orthorhombic AlIn₃P₄ (Cmce) by HSE06 (remark: doubtful: it includes the strain energy of another functional's geometry) -> energy relative to the composition-weighted average of AlP and InP in their P63/mmc forms 39.75 meV/atom